Calculated properties

1. amorphous InGaZnO4 of low density (5.53 g/cm³), O atom (bonded to 3 In; 2.91 Å from the defect) at an O vacancy holding one H (charge +1; as H on metal; the missing O was bonded to 3 In and 1 Ga; nearest metals Ga at 1.9 Å, In at 2.2 Å, In at 2.4 Å, In at 2.6 Å and Zn at 3.3 Å): r2SCAN (remark: not checked against measurements; a learned potential made the glass; includes a lasting rearrangement of the glass; without the cell's charged background, about 0.2 eV higher per unit of positive charge; with the core hole its sign may differ) initial-state chemical shift of the O 1s binding energy from its mean in the defect-free film -0.36 eV, initial-state O 1s core-level binding energy shift relative to the same atom in the defect-free structure 0.04 eV
2. amorphous In-Ga-Zn oxide (In:Ga:Zn = 2:1:1), O atom (neighbours Zn at 2.05 Å (which has 4 O), In at 2.15 Å (6 O), In at 2.17 Å (6 O), In at 2.20 Å (3 O); 3.39 Å from the defect) at an O vacancy (charge 0; the missing O was bonded to 1 In and 2 Ga; nearest metals In at 1.5 Å, Ga at 1.7 Å, Ga at 2.8 Å, Zn at 3.2 Å and Zn at 3.3 Å): r2SCAN (remark: not checked against measurements; a learned potential made the glass; with the core hole its sign may differ) initial-state chemical shift of the O 1s binding energy from its mean in the defect-free film 0.00 eV, initial-state O 1s core-level binding energy shift relative to the same atom in the defect-free structure 0.34 eV
3. amorphous mixed oxide of indium, gallium and zinc in the atomic proportions 1:1:2, O atom (bonded to 1 In, 1 Ga and 1 Zn; 2.83 Å from the defect) at interstitial H (charge -1; as a hydroxyl; nearest metals Ga at 2.5 Å, Zn at 2.8 Å, In at 2.9 Å, Ga at 3.0 Å and Zn at 3.3 Å): r2SCAN (remark: not checked against measurements; a learned potential made the glass; metals trap two of the electrons, and in HSE06 such forms are almost never as stable as charge +1; includes a lasting rearrangement of the glass; without the cell's charged background, about 0.2 eV higher per unit of positive charge; with the core hole its sign may differ) initial-state chemical shift of the O 1s binding energy from its mean in the defect-free film -0.25 eV, initial-state O 1s core-level binding energy shift relative to the same atom in the defect-free structure 0.02 eV
4. amorphous indium zinc oxide with an atomic In:Zn ratio of 2:1, O atom (bonded to 3 In and 1 Zn; 2.00 Å from the defect) at an O vacancy (charge +2; the missing O was bonded to 3 In and 1 Zn; nearest metals In at 2.1 Å, In at 2.2 Å, Zn at 2.3 Å, In at 2.7 Å and Zn at 3.2 Å): r2SCAN (remark: not checked against measurements; a learned potential made the glass; includes a lasting rearrangement of the glass; without the cell's charged background, about 0.2 eV higher per unit of positive charge; with the core hole its sign may differ) initial-state chemical shift of the O 1s binding energy from its mean in the defect-free film 0.15 eV, initial-state O 1s core-level binding energy shift relative to the same atom in the defect-free structure 0.50 eV